[r²SCAN] Cd11Zn4AlPTe15 in Cm, (110) surface: surface energy per unit area = 0.27 J/m2
[r2SCAN+U] triclinic Ba9Ca3La4Fe8O30 in P1, (100)-oriented surface (remark: may be polar): surface energy per unit area = 1.20 J/m2
[r²SCAN] triclinic Hf7AsO16 in P1, (001)-oriented surface (remark: may be polar): surface energy per unit area = 1.42 J/m2
[r2SCAN+rVV10] rhombohedral cesium zirconium oxide (Cs4Zr5O12) in R-3m, (0001)-oriented surface: surface energy per unit area = 0.25 J/m2
[r²SCAN] cubic scandium cobalt antimonide (ScCoSb) in F-43m, (100)-oriented surface: surface energy per unit area = 1.25 J/m2
[r²SCAN] rhombohedral Ca3(PO4)2 (tricalcium orthophosphate) in R-3, (0001)-oriented surface: surface energy per unit area = 0.77 J/m2
[r2SCAN+rVV10] cubic lithium beryllium antimonide (LiBeSb) in F-43m, (111)-oriented surface: surface energy per unit area = 0.83 J/m2
[r2SCAN+rVV10] monoclinic La3Sb3N in C2/m, (110)-oriented surface: surface energy per unit area = 0.70 J/m2
[r²SCAN] monoclinic La4CrHfRu2O12 in P2_1/c, (101)-oriented surface (remark: may be polar): surface energy per unit area = 1.41 J/m2
[r²SCAN] hexagonal chromium vanadium nitride (CrVN2) in P6_3/mmc, (10-11)-oriented surface: surface energy per unit area = 2.76 J/m2
[r²SCAN] tetragonal magnesium platinum silicide (Mg2Pt4Si) in P4/mmm, (001)-oriented surface, alternative slab cut: surface energy per unit area = 1.68 J/m2
[r²SCAN] hexagonal tungsten rhenium carbide (WRe3C2) in P-6m2, (10-13)-oriented surface: surface energy per unit area = 3.90 J/m2
[r²SCAN] InGaSb2 in Pna21, (210) surface: surface energy per unit area = 0.43 J/m2
[r2SCAN+rVV10] monoclinic Mg2Cd2Te3Se in C2, (210)-oriented surface: surface energy per unit area = 0.45 J/m2
[r2SCAN+rVV10] rhombohedral lithium silicide (Li5Si2) in R-3m, (0001)-oriented surface: surface energy per unit area = 0.78 J/m2
[r²SCAN] trigonal SrTa2O6 (strontium metatantalate) in P-31m, (10-11)-oriented surface: surface energy per unit area = 0.77 J/m2
[r²SCAN] CdZn2S3 in Cmc21, (010) surface: surface energy per unit area = 0.47 J/m2
[r²SCAN] orthorhombic sodium zinc tungsten nitride (Na4ZnWN4) in I222, (001)-oriented surface: surface energy per unit area = 0.71 J/m2
[r2SCAN+rVV10] chalcopyrite BeSiSb2 in I-42d, (102)-oriented surface: surface energy per unit area = 0.98 J/m2
[r²SCAN] orthorhombic samarium gold silicide (SmAu4Si2) in Cmmm, (131)-oriented surface: surface energy per unit area = 1.01 J/m2
[r²SCAN] Ti6Ta2C7 in Fm-3m, (100) surface: surface energy per unit area = 1.87 J/m2
[r²SCAN] SmCuPb in P63mc, (10-12) surface: surface energy per unit area = 1.06 J/m2
[r²SCAN] monoclinic CuMg23Cd7GaO32 in Cm, (10-1)-oriented surface (remark: may be polar): surface energy per unit area = 1.52 J/m2
[r2SCAN+rVV10] monoclinic Cd8Sb2Te5 in C2/c, (107)-oriented surface: surface energy per unit area = 0.39 J/m2